Simulation summary

rSCAN run on Hg4ZnTe5 (Cm), neutral Te vacancy (site 2 of 5), 30-atom cell, from the pure elements (remark: doubtful: it includes the strain energy of another functional's geometry) finished: defect formation energy = 1.72 eV
r2SCAN meta-GGA run on Cd2CaP2 (11-20) surface (P-3m1, #164), 4.3 Å film finished: surface energy γ = 0.78 J m⁻²
DFT (PBE) run on tantalum (Im-3m, #229), substitutional Zr impurity (Zr(Ta)), 12.5% Zr finished: electronic density of states near the Fermi level (within about 0.4 eV) = 1.420 states/eV per atom
DFT (PBE) run on InH2F (P4/mmm, #123), Ga on the In site (Ga(In)), 1 in 8 finished: electronic density of states near the Fermi level (within about 0.4 eV) = 0.054 states/eV per atom
DFT (PBE) run on Ga2PAs (P-4m2, #115), neutral P-site vacancy (V(P)), 32-atom cell, from the pure elements finished: defect formation energy = 3.09 eV
PBE+rVV10L run on Pt2PBr (R3m), sheet, 3 layers (remark: doubtful) finished: IP = 5.51 eV
PBE+rVV10L run on HfTiN (Pmn21), (100) surface, 6.3 Å film finished: work function Φ = 3.33 eV
WC+SOC run on rock-salt HfC (Fm-3m), (001) surface, 9.3 Å film finished: work function Φ = 4.02 eV [experimental value: HfC (Fm-3m): work function = 3.47 eV (298 K)]
PET-OMat-S (machine-learned potential) run on TiHfSi2 (100) surface (Pmn2_1, #31), 7.4 Å film finished: surface energy γ = 1.85 J m⁻²
HSE06 hybrid DFT run on rock salt barium oxide finished: calculated energy gap = 3.25 eV [experimental value: band gap = 4.2 eV (single crystal)]
EAM (force field) run on Pd3AgCo4 (R-3m, #166) finished: cell volume per atom = 13.5 Å^3/atom
PBE0 run on rubidium hexachloroplumbate (Fm-3m, #225), Ga on the Pb site (Ga(Pb)), 1 in 4 (remark: doubtful: the cell's symmetry or starting geometry may have kept it from a lower structure) finished: maximum atom-resolved spin moment = 0.123 Bohr magnetons
DFT (PBEsol) run on SiC (P-6m2), (11-20) surface, 10.8 Å film finished: calculated energy gap = 0.63 eV [experimental value: bulk SiC (hexagonal, P63mc): band gap = 2.86 eV (single crystal)]
SevenNet-0 (machine-learned potential) run on Zn4SO3 (P-43m, #215) finished: compression modulus = 104 GPa
MACE-MPA-0 (machine-learned potential) run on W2Mo (Fmmm), (001) surface, 20.2 Å film finished: surface energy γ = 3.18 J m⁻²
DFT (PBE) run on HfTi5N6 (P-1), Nb substituting for Ti (site 1 of 3), 1 in 15 finished: electronic density of states near the Fermi level (within about 0.4 eV) = 0.415 states/eV per atom